First-principles data

compound  system  functional  remark  number of broken bonds remaining in the slab
Si(100)-(2×1), with one Br on each dimer atom  one impact of a neutral 25 eV Ar atom, incident along the normal, on a line that passes 0.53 Å from Si 2.5 Å below the top and 1.39 Å from Si 3.8 Å below the top, slab at 0 K  r2SCAN molecular dynamics  not checked against measurements; one trajectory, not a mean  0.00
bare Pt(111) slab  one impact of a neutral 6.8 eV Xe atom, incident at 30° from the normal, on a line that passes 2.00 Å from Pt at the top and 1.15 Å from Pt at the top, slab at 0 K  r2SCAN molecular dynamics  not checked against measurements; one trajectory, not a mean  0.00
bare W(100) slab  one impact of a neutral 15 eV He atom, incident along the normal, on a line that passes 1.18 Å from W at the top and 1.79 Å from W at the top, slab at 0 K  r2SCAN molecular dynamics  not checked against measurements; one trajectory, not a mean  0.00